Computed values

| crystal | space group | functional | remark | result |
|---|---|---|---|---|
| orthorhombic hafnium vanadium nitride HfV4N5 | Immm, no. 71 | GFN1-xTB (tight binding) | - | volume 8.5 Å^3/atom |
| trigonal W2Nb2Se3Te5 | P3m1, no. 156 | BLYP | doubtful | DOS within ~0.4 eV of EF 0.459 states/eV per atom |